Calculated properties

| compound | symmetry | functional | unit-cell edge length a [Å] | ρ [g cm⁻³] | average nearest-neighbour interatomic distance [Å] | min. internuclear distance [Å] | measured |
|---|---|---|---|---|---|---|---|
| rocksalt NSc | Fm$\bar{3}$m, cubic | GGA-PBEsol | 4.465 | 4.400 | 2.232 | 2.232 | a = 4.502 Å (rocksalt), density 4.21 g/cm³ (B1) |